crystal & case & method & remark & total ionization cross section at an incident electron energy of 50 eV [Å²] & total ionization cross section at an incident electron energy of 70 eV [Å²] & total ionization cross section at an incident electron energy of 100 eV [Å²] & total ionization cross section at an incident electron energy of 200 eV [Å²] & total ionization cross section at an incident electron energy of 500 eV [Å²] & total ionization cross section at an incident electron energy of 1000 eV [Å²] \\
\hline
gaseous ZnEt2(NMe3) & name: diethyl(trimethylamine)zinc & binary-encounter-Bethe (BEB) theory on Hartree-Fock orbitals with an ωB97M-V threshold & not checked against measurements & 23.2 & 24.7 & 24.3 & 19.6 & 11.8 & 7.28 \\
gaseous Ni(dmamp) & name: (1-dimethylamino-2-methyl-2-propoxo)nickel & binary-encounter-Bethe (BEB) theory on Hartree-Fock orbitals with an ωB97M-V threshold & not checked against measurements; Hartree-Fock's electronic state may differ from DFT's & 18.8 & 20.5 & 20.5 & 17.1 & 10.6 & 6.58 \\
gaseous Sb(OMe)2 & name: dimethoxoantimony & binary-encounter-Bethe (BEB) theory on Hartree-Fock orbitals with an ωB97M-V threshold & not checked against measurements & 11.7 & 12.5 & 12.3 & 9.87 & 5.86 & 3.57 \\
gaseous Mg(O2CH) & name: (formato)magnesium & binary-encounter-Bethe (BEB) theory on Hartree-Fock orbitals with an ωB97M-V threshold & not checked against measurements & 6.71 & 7.05 & 6.89 & 5.59 & 3.37 & 2.07 \\
gaseous BH(OEt) & name: ethoxohydridoboron & binary-encounter-Bethe (BEB) theory on Hartree-Fock orbitals with an ωB97M-V threshold & not checked against measurements & 8.18 & 8.82 & 8.70 & 7.02 & 4.17 & 2.54 \\
gaseous AuMe2(PMe3) & name: dimethyl(trimethylphosphine)gold & binary-encounter-Bethe (BEB) theory on Hartree-Fock orbitals with an ωB97M-V threshold & not checked against measurements; Hartree-Fock's electronic state may differ from DFT's & 23.1 & 24.4 & 23.7 & 18.8 & 11.0 & 6.68 \\
gaseous TaCl(NMe2) & name: chloro(dimethylamido)tantalum & binary-encounter-Bethe (BEB) theory on Hartree-Fock orbitals with an ωB97M-V threshold & not checked against measurements; Hartree-Fock's electronic state may differ from DFT's; a ground state's spin is unsure; spin-contaminated & 15.4 & 16.0 & 15.4 & 12.1 & 7.00 & 4.23 \\
gaseous Ni(EtCp)2 & name: bis(ethylcyclopentadienyl)nickel & binary-encounter-Bethe (BEB) theory on Hartree-Fock orbitals with an ωB97M-V threshold & not checked against measurements; Hartree-Fock's electronic state may differ from DFT's & 31.7 & 33.9 & 33.3 & 26.9 & 16.2 & 9.93 \\
gaseous SiMe2Cl & name: chlorodimethylsilicon & binary-encounter-Bethe (BEB) theory on Hartree-Fock orbitals with an ωB97M-V threshold & not checked against measurements & 11.8 & 12.2 & 11.7 & 8.97 & 5.12 & 3.07 \\
gaseous Sn(CF3) & name: (trifluoromethyl)tin & binary-encounter-Bethe (BEB) theory on Hartree-Fock orbitals with an ωB97M-V threshold & not checked against measurements & 7.29 & 7.93 & 7.97 & 6.75 & 4.24 & 2.65 \\
gaseous SiMe2(OiPr) & name: isopropoxodimethylsilicon & binary-encounter-Bethe (BEB) theory on Hartree-Fock orbitals with an ωB97M-V threshold & not checked against measurements & 17.1 & 18.2 & 17.8 & 14.1 & 8.26 & 5.00 \\
gaseous MnMe(CO)2 & name: dicarbonyl(methyl)manganese & binary-encounter-Bethe (BEB) theory on Hartree-Fock orbitals with an ωB97M-V threshold & not checked against measurements; Hartree-Fock's electronic state may differ from DFT's & 10.3 & 11.2 & 11.3 & 9.61 & 6.01 & 3.76 \\
gaseous Li(allyl) & name: (allyl)lithium & binary-encounter-Bethe (BEB) theory on Hartree-Fock orbitals with an ωB97M-V threshold & not checked against measurements & 9.93 & 10.1 & 9.54 & 7.29 & 4.17 & 2.50 \\
gaseous SiEt2 & name: diethylsilicon & binary-encounter-Bethe (BEB) theory on Hartree-Fock orbitals with an ωB97M-V threshold & not checked against measurements & 14.5 & 15.0 & 14.3 & 11.0 & 6.29 & 3.77 \\
gaseous Ru(CO)(N2) & name: carbonyl(dinitrogen)ruthenium & binary-encounter-Bethe (BEB) theory on Hartree-Fock orbitals with an ωB97M-V threshold & not checked against measurements; Hartree-Fock's electronic state may differ from DFT's & 10.6 & 11.5 & 11.5 & 9.56 & 5.87 & 3.63 \\
gaseous SiCl2(NHtBu) & name: (tert-butylamido)dichlorosilicon & binary-encounter-Bethe (BEB) theory on Hartree-Fock orbitals with an ωB97M-V threshold & not checked against measurements & 19.9 & 21.1 & 20.5 & 16.1 & 9.36 & 5.65 \\
gaseous Cu(OH)(Me-amd) & name: (N,N'-dimethylacetamidinato)(hydroxo)copper & binary-encounter-Bethe (BEB) theory on Hartree-Fock orbitals with an ωB97M-V threshold & not checked against measurements; Hartree-Fock's electronic state may differ from DFT's & 15.9 & 17.5 & 17.6 & 14.9 & 9.31 & 5.82 \\
gaseous SiH(SiH3)2 & name: hydridobis(silyl)silicon & binary-encounter-Bethe (BEB) theory on Hartree-Fock orbitals with an ωB97M-V threshold & not checked against measurements & 12.8 & 12.7 & 11.7 & 8.49 & 4.65 & 2.74 \\
gaseous Mo(Me-amd)2 & name: bis(N,N'-dimethylacetamidinato)molybdenum & binary-encounter-Bethe (BEB) theory on Hartree-Fock orbitals with an ωB97M-V threshold & not checked against measurements; Hartree-Fock's electronic state may differ from DFT's & 32.2 & 34.2 & 33.5 & 26.8 & 15.8 & 9.62 \\
gaseous AlH(SMe) & name: hydrido(methanethiolato)aluminium & binary-encounter-Bethe (BEB) theory on Hartree-Fock orbitals with an ωB97M-V threshold & not checked against measurements & 10.6 & 10.6 & 9.79 & 7.23 & 4.02 & 2.38 \\
gaseous SiMe2(OtBu) & name: (tert-butoxo)dimethylsilicon & binary-encounter-Bethe (BEB) theory on Hartree-Fock orbitals with an ωB97M-V threshold & not checked against measurements & 19.5 & 20.8 & 20.2 & 16.1 & 9.40 & 5.69 \\
gaseous Rh(Me-amd)2 & name: bis(N,N'-dimethylacetamidinato)rhodium & binary-encounter-Bethe (BEB) theory on Hartree-Fock orbitals with an ωB97M-V threshold & not checked against measurements; Hartree-Fock's electronic state may differ from DFT's & 32.0 & 34.2 & 33.7 & 27.2 & 16.2 & 9.86 \\
gaseous InMe2(NEtMe) & name: (ethylmethylamido)dimethylindium & binary-encounter-Bethe (BEB) theory on Hartree-Fock orbitals with an ωB97M-V threshold & not checked against measurements & 19.6 & 20.8 & 20.3 & 16.3 & 9.70 & 5.92 \\
gaseous GeH2(NH3) & name: amminedihydridogermanium & binary-encounter-Bethe (BEB) theory on Hartree-Fock orbitals with an ωB97M-V threshold & not checked against measurements & 8.28 & 8.21 & 7.58 & 5.61 & 3.14 & 1.86 \\
gaseous Zn(nBu) & name: butylzinc & binary-encounter-Bethe (BEB) theory on Hartree-Fock orbitals with an ωB97M-V threshold & not checked against measurements & 13.4 & 14.1 & 13.6 & 11.0 & 6.67 & 4.15 \\
gaseous ZrEtCl & name: chloro(ethyl)zirconium & binary-encounter-Bethe (BEB) theory on Hartree-Fock orbitals with an ωB97M-V threshold & not checked against measurements; Hartree-Fock's electronic state may differ from DFT's; a ground state's spin is unsure & 13.8 & 14.1 & 13.5 & 10.4 & 5.96 & 3.58 \\
gaseous Mo(EtCp)(NO) & name: (ethylcyclopentadienyl)(nitrosyl)molybdenum & binary-encounter-Bethe (BEB) theory on Hartree-Fock orbitals with an ωB97M-V threshold & not checked against measurements; its ionization threshold is unsure; Hartree-Fock's electronic state may differ from DFT's; a ground state's spin is unsure & 21.6 & 23.1 & 22.8 & 18.4 & 11.0 & 6.69 \\
gaseous MoCp2(NH2) & name: amidobis(cyclopentadienyl)molybdenum & binary-encounter-Bethe (BEB) theory on Hartree-Fock orbitals with an ωB97M-V threshold & not checked against measurements; Hartree-Fock's electronic state may differ from DFT's & 28.9 & 30.4 & 29.4 & 23.3 & 13.6 & 8.27 \\
gaseous AlCl(NMe2) & name: chloro(dimethylamido)aluminium & binary-encounter-Bethe (BEB) theory on Hartree-Fock orbitals with an ωB97M-V threshold & not checked against measurements & 13.2 & 13.7 & 13.2 & 10.2 & 5.89 & 3.54 \\
gaseous SiEt2Cl & name: chlorodiethylsilicon & binary-encounter-Bethe (BEB) theory on Hartree-Fock orbitals with an ωB97M-V threshold & not checked against measurements & 16.5 & 17.3 & 16.6 & 12.9 & 7.42 & 4.46 \\
gaseous Mo(iPrCp)H & name: hydrido(isopropylcyclopentadienyl)molybdenum & binary-encounter-Bethe (BEB) theory on Hartree-Fock orbitals with an ωB97M-V threshold & not checked against measurements; Hartree-Fock's electronic state may differ from DFT's; a ground state's spin is unsure & 23.0 & 24.2 & 23.5 & 18.5 & 10.9 & 6.57 \\
gaseous Sb4 & name: tetraantimony & binary-encounter-Bethe (BEB) theory on Hartree-Fock orbitals with an ωB97M-V threshold & not checked against measurements & 21.3 & 20.0 & 17.6 & 12.1 & 6.40 & 3.71 \\